First-principles data

r²SCAN gives a Zn atom (bonded to 4 O; 3.27 Å from the defect) at interstitial H (charge -1; as H on metal; nearest metals Zn at 1.6 Å, Zn at 1.9 Å, Ga at 2.2 Å, Ga at 3.0 Å and Ga at 3.1 Å) in a-GaZnO (Ga:Zn = 1:1) (remark: such values missed their lab check; a learned potential made the glass; usually not the lowest form at this charge) a C_Q(⁶⁷Zn) of 10.2 MHz and a η_Q of 0.23.
LAK on r²SCAN geometries predicts that a Zn atom (bonded to 4 O; to 5 O without the defect; 2.11 Å from the defect) at an O vacancy holding two H (charge +2; as one H on metal and a hydroxyl; the missing O was bonded to 1 Ga and 3 Zn; nearest metals Ga at 1.8 Å, Zn at 2.1 Å, Zn at 2.3 Å, Zn at 2.8 Å and Zn at 3.3 Å) in amorphous mixed oxide of indium, gallium and zinc in the atomic proportions 1:3:6 (remark: such values missed their lab check; a learned potential made the glass; the structure isn't a minimum in HSE06) has a C_Q(⁶⁷Zn) of 27.4 MHz.
r²SCAN with semicore states gives a Zn atom (bonded to 4 O at 1.96 to 2.10 Å) in amorphous mixed oxide of indium, gallium and zinc in the atomic proportions 2:1:2 (melt-quench model no. 2, without defects) (remark: such values missed their lab check; a learned potential made the glass) a C_Q(⁶⁷Zn) of 31.8 MHz.
HSE06 on r²SCAN geometries gives a Zn atom (bonded to 4 O; 3.96 Å from the defect) at an O vacancy (charge +2; the missing O was bonded to 1 In and 2 Zn; nearest metals In at 2.2 Å, Zn at 2.4 Å, Zn at 2.5 Å, Ga at 2.7 Å and Ga at 2.8 Å) in amorphous InGaZnO4 (remark: such values missed their lab check; a learned potential made the glass) a C_Q(⁶⁷Zn) of 20.8 MHz.
LAK on r²SCAN geometries gives a Zn atom (bonded to 3 O; to 4 O without the defect; 1.70 Å from the defect) at an O vacancy (charge 0; the missing O was bonded to 2 Ga and 1 Zn; nearest metals Ga at 1.4 Å, Ga at 1.6 Å, Zn at 1.7 Å, Zn at 3.3 Å and Zn at 3.4 Å) in a-GaZnO (Ga:Zn = 1:5) (remark: such values missed their lab check; a learned potential made the glass) a C_Q(⁶⁷Zn) of 20.9 MHz.
HSE06 on r²SCAN geometries gives a Zn atom (bonded to 5 O; 3.51 Å from the defect) at interstitial H (charge -1; as H on metal; nearest metals In at 1.9 Å, Zn at 1.9 Å, Zn at 3.0 Å, In at 3.1 Å and In at 3.3 Å) in amorphous mixed oxide of indium, gallium and zinc in the atomic proportions 5:1:6 (remark: such values missed their lab check; a learned potential made the glass; usually not the lowest form at this charge) a C_Q(⁶⁷Zn) of 23.4 MHz.
LAK on r²SCAN geometries predicts that a Zn atom (bonded to 4 O; 3.80 Å from the defect) at an O vacancy holding one H (charge +1; as H on metal; the missing O was bonded to 3 In; nearest metals In at 2.0 Å, In at 2.1 Å, In at 2.8 Å, In at 3.3 Å and In at 3.7 Å) in a-InZnO (In:Zn = 2:1) (remark: such values missed their lab check; a learned potential made the glass) has a C_Q(⁶⁷Zn) of 20.2 MHz.
HSE06 on r²SCAN geometries gives a Zn atom (bonded to 4 O; 3.44 Å from the defect) at an O vacancy holding two H (charge 0; as two H on metals; the missing O was bonded to 3 In and 1 Zn; nearest metals In at 2.1 Å, Zn at 2.3 Å, In at 2.5 Å, In at 2.6 Å and Zn at 3.4 Å) in amorphous mixed oxide of indium, gallium and zinc in the atomic proportions 1:1:2 (remark: such values missed their lab check; a learned potential made the glass; includes a lasting rearrangement of the glass) a C_Q(⁶⁷Zn) of -17.1 MHz.
HSE06 on r²SCAN geometries gives a Zn atom (bonded to 4 O at 1.97 to 2.07 Å) in amorphous mixed oxide of indium, gallium and zinc in the atomic proportions 1:1:4 (melt-quench model no. 2, without defects) (remark: such values missed their lab check; a learned potential made the glass; the sign means little, as η is near 1) a C_Q(⁶⁷Zn) of 16.6 MHz.
HSE06 on r²SCAN geometries predicts that a Zn atom (bonded to 4 O; 3.67 Å from the defect) at an O vacancy holding one H (charge -1; as H on metal; the missing O was bonded to 4 Zn; nearest metals Zn at 1.6 Å, Zn at 1.8 Å, Zn at 1.9 Å, Zn at 2.1 Å and Zn at 2.9 Å) in amorphous Ga-Zn oxide (Ga:Zn = 1:2) (remark: such values missed their lab check; a learned potential made the glass; it may ionize in a larger cell; metals trap two of the electrons, and in HSE06 such forms are almost never as stable as charge +1) has a C_Q(⁶⁷Zn) of 14.7 MHz.
r²SCAN predicts that a Zn atom (neighbours O at 1.90, 1.91, 1.98 and 2.11 Å; nearest metal In at 3.06 Å; 2.87 Å from the defect) at interstitial H (charge +1; as a hydroxyl; nearest metals In at 2.6 Å, In at 2.7 Å, Zn at 2.9 Å, In at 2.9 Å and In at 3.1 Å) in amorphous mixed oxide of indium, gallium and zinc in the atomic proportions 3:1:1 (remark: such values missed their lab check; a learned potential made the glass) has a C_Q(⁶⁷Zn) of 33.1 MHz and a η_Q of 0.13.
LAK on r²SCAN geometries gives a Zn atom (bonded to 4 O; 3.94 Å from the defect) at an O vacancy holding two H (charge 0; as two H on metals; the missing O was bonded to 1 Ga and 3 Zn; nearest metals Zn at 1.7 Å, Zn at 1.9 Å, Zn at 1.9 Å, Ga at 2.4 Å and In at 3.5 Å) in amorphous mixed oxide of indium, gallium and zinc in the atomic proportions 1:2:1 (remark: such values missed their lab check; a learned potential made the glass; includes a lasting rearrangement of the glass) a C_Q(⁶⁷Zn) of -21.3 MHz.
HSE06 on r²SCAN geometries predicts that a Zn atom (bonded to 4 O; 2.86 Å from the defect) at an O vacancy (charge +2; the missing O was bonded to 1 Ga and 2 Zn; nearest metals Ga at 1.9 Å, Zn at 2.9 Å, Ga at 2.9 Å, Zn at 3.0 Å and Zn at 3.1 Å) in amorphous Ga-Zn oxide (Ga:Zn = 2:1) (remark: such values missed their lab check; a learned potential made the glass) has a C_Q(⁶⁷Zn) of -29.4 MHz.
HSE06 on r²SCAN geometries gives a Zn atom (bonded to 4 O; 2.90 Å from the defect) at an O vacancy holding one H (charge +1; as H on metal; the missing O was bonded to 2 In, 1 Ga and 1 Zn; nearest metals In at 2.0 Å, In at 2.2 Å, Ga at 2.3 Å, Zn at 2.9 Å and Ga at 3.3 Å) in amorphous mixed oxide of indium, gallium and zinc in the atomic proportions 3:1:2 (remark: such values missed their lab check; a learned potential made the glass) a C_Q(⁶⁷Zn) of -32.0 MHz.
HSE06 on r²SCAN geometries gives a Zn atom (bonded to 4 O at 1.86 to 2.15 Å) in amorphous mixed oxide of indium, gallium and zinc in the atomic proportions 2:2:1 (melt-quench model no. 8, without defects) (remark: such values missed their lab check; a learned potential made the glass) a C_Q(⁶⁷Zn) of 31.6 MHz.
r²SCAN predicts that a Zn atom (bonded to 4 O; 3.07 Å from the defect) at an O vacancy holding one H (charge -1; as H on metal; the missing O was bonded to 3 In and 1 Zn; nearest metals In at 1.7 Å, Zn at 2.0 Å, Zn at 2.2 Å, Zn at 2.7 Å and Zn at 3.0 Å) in a-InZnO (In:Zn = 1:3) (remark: such values missed their lab check; a learned potential made the glass; it may ionize in a larger cell; metals trap two of the electrons, and in HSE06 such forms are almost never as stable as charge +1) has a C_Q(⁶⁷Zn) of 12.1 MHz and a η_Q of 0.44.
r²SCAN gives a Zn atom (bonded to 4 O; 3.95 Å from the defect) at an O vacancy holding two H (charge 0; as two H on metals; the missing O was bonded to 1 In, 1 Ga and 2 Zn; nearest metals In at 1.9 Å, Ga at 2.0 Å, Zn at 2.1 Å, Zn at 2.2 Å and Zn at 3.6 Å) in amorphous mixed oxide of indium, gallium and zinc in the atomic proportions 2:1:1 (remark: such values missed their lab check; a learned potential made the glass) a C_Q(⁶⁷Zn) of 35.4 MHz and a η_Q of 0.75.
r²SCAN gives a Zn atom (bonded to 4 O at 1.91 to 2.02 Å) in amorphous mixed oxide of indium, gallium and zinc in the atomic proportions 1:3:2 (melt-quench model no. 4, without defects) (remark: such values missed their lab check; a learned potential made the glass) a C_Q(⁶⁷Zn) of -21.7 MHz and a η_Q of 0.21.
HSE06 on r²SCAN geometries predicts that a Zn atom (bonded to 4 O at 1.96 to 2.13 Å) in amorphous In-Ga-Zn oxide (In:Ga:Zn = 5:1:3) (defect-free, quenched sample 1) (remark: such values missed their lab check; a learned potential made the glass; the sign means little, as η is near 1) has a C_Q(⁶⁷Zn) of 15.9 MHz.
r²SCAN gives a Zn atom (bonded to 5 O at 1.93 to 2.48 Å) in amorphous In-Ga-Zn oxide (In:Ga:Zn = 4:2:3) (defect-free, quenched sample 5) (remark: such values missed their lab check; a learned potential made the glass) a C_Q(⁶⁷Zn) of -18.1 MHz and a η_Q of 0.57.
LAK on r²SCAN geometries predicts that a Zn atom (bonded to 5 O; 2.96 Å from the defect) at interstitial H (charge -1; as a hydroxyl; nearest metals Zn at 2.4 Å, In at 2.4 Å, In at 2.8 Å, Zn at 3.0 Å and In at 3.0 Å) in a-InZnO (In:Zn = 1:2) (remark: such values missed their lab check; a learned potential made the glass; it may ionize in a larger cell; metals trap two of the electrons, and in HSE06 such forms are almost never as stable as charge +1) has a C_Q(⁶⁷Zn) of 12.0 MHz.
r²SCAN with semicore states gives a Zn atom (bonded to 4 O at 1.94 to 2.08 Å) in amorphous In-Zn oxide (In:Zn = 1:5) (defect-free, quenched sample 1) (remark: such values missed their lab check; a learned potential made the glass) a C_Q(⁶⁷Zn) of -19.6 MHz.
LAK on r²SCAN geometries gives a Zn atom (bonded to 4 O; 3.47 Å from the defect) at interstitial H (charge -1; as a hydroxyl; nearest metals Ga at 2.4 Å, Ga at 2.4 Å, Zn at 2.9 Å, Ga at 2.9 Å and Ga at 3.3 Å) in a-GaZnO (Ga:Zn = 5:1) (remark: such values missed their lab check; a learned potential made the glass; metals trap two of the electrons, and in HSE06 such forms are almost never as stable as charge +1) a C_Q(⁶⁷Zn) of 23.5 MHz.